formula	space group	theory	remark	result
Ag2CdGeTe4	I-4	SevenNet-l3i5 (machine-learned potential)	-	Hill-averaged shear modulus GH 10.61 GPa; Young's modulus E in the Hill approximation 28.86 GPa; elastic constant C11 43.71 GPa; elastic constant C12 29.40 GPa; elastic constant C13 30.11 GPa; elastic constant C33 41.62 GPa
BaSi4O9	C2	r²SCAN	doubtful	mh* (harmonic average over directions) 2.100 m₀